Calculated properties

With HISS+SOC, we obtain for Xe in Im-3m, cubic a calculated band gap of 7.38 eV. Experiment gives Xe (solid) a band gap of 9.3 eV (at normal density).
Calculations on Sr<sub>2</sub>FeAsO<sub>6</sub> in I4/m, tetragonal (spin-polarized, FM) with LDA+U yield a net moment of 0.50 μB/atom.
Calculations on Ruddlesden-Popper Sr2SnO4 in I4/mmm (-1% uniaxial strain along [110]) with DFT-r2SCAN yield an energy relative to the unstrained cell of 0.857 meV/atom and a uniaxial stress, positive in tension of -1.673 GPa.
Calculations on V2W5 in C2/m with DFT-r2SCAN yield an energy of formation of -0.09 eV/atom.
With DFT (LDA), we obtain for Ca2Pb4Se3S3 in P2/m a lowest optical phonon at the zone centre (negative if imaginary) of 34.48 cm⁻¹.
Calculations on NaCuCoTeSe in P3m1, trigonal (constrained to the NaCuMnTeSe lattice) with DFT-PBEsol yield a density of states within about 0.4 eV of the Fermi level of 0.873 states/eV per atom, a spin polarisation near the Fermi level of -54.58 % and a largest spin moment on one atom of 2.029 μB.
With RPA@PBEsol, we obtain for FeGeAl in I4mm, tetragonal (remark: doubtful: it includes the strain energy of another functional's geometry) an energy of formation of -0.12 eV/atom.
Calculations on C<sub>18</sub>H<sub>10</sub>Cl<sub>2</sub>O<sub>2</sub>S<sub>2</sub> in P-1, triclinic (at a pressure of 0.5 GPa) with r²SCAN+D4 (remark: doubtful) yield a hole mass (harmonic mean over directions) of 5.176 m_e.